First-principles data

Task: estimate the MACE-MPA-0 (machine-learned potential) result for Cs$_{2}$SrMgBr$_{6}$ (Fm$\bar{3}$m, cubic).
Answer: shear modulus (VRH average) 9.82 GPa, aggregate Young's modulus Y (VRH) 25.39 GPa, second-order elastic constant C$_{11}$ 39.24 GPa, second-order elastic constant C$_{12}$ 11.02 GPa, second-order elastic constant C$_{44}$ 7.68 GPa and ν$_{VRH}$ 0.293